Calculated properties

Crystal	Symmetry	Case	Theory	Result
Hf3C2	No. 164	-	HSE06	density of states within about 0.2 eV of the Fermi level 0.469 states/eV per atom; elastic constant C11 363.2 GPa; elastic constant C12 115.2 GPa; elastic constant C13 68.47 GPa; elastic constant C33 292.4 GPa; elastic constant C44 13.32 GPa
Ge7C	No. 215	+1.6% (111) biaxial strain	TPSS	density of states within about 0.2 eV of the Fermi level 0.090 states/eV per atom
L12 TiIr3	No. 221	-	HSE06	density of states within about 0.2 eV of the Fermi level 0.486 states/eV per atom; mean Fermi velocity 5.732 10⁵ m/s
Hf2InN	No. 166	uniaxial [11-20] strain of +2%	HSE06	density of states within about 0.2 eV of the Fermi level 0.314 states/eV per atom; mean Fermi velocity 5.475 10⁵ m/s